According to DFT (r2SCAN), ordered FrNaTe0.75Se0.25 (space group I4mm) (+2% uniaxial strain along [110]) has an energy relative to the unstrained cell of 1.090 meV/atom and a uniaxial stress, positive in tension of 0.446 GPa. According to DFT (r2SCAN), ZrSi2CGe2 (space group Imm2) (-1.5% biaxial strain in the (100) plane) (remark: doubtful) has an energy relative to the unstrained cell of 2.992 meV/atom. At the vdW-DF2 level, ordered Zr0.5Ti0.5Se2 (space group P2/m) (+3% biaxial strain in the (100) plane) shows an energy relative to the unstrained cell of 16.83 meV/atom and a mean in-plane stress, positive in tension of 3.149 GPa. According to DFT (PBEsol), ordered GaP0.75As0.25 (space group P3m1) (+1% biaxial strain in the (11-20) plane, other dimensions held) has an energy relative to the unstrained cell of 2.532 meV/atom and a mean in-plane stress, positive in tension of 1.918 GPa.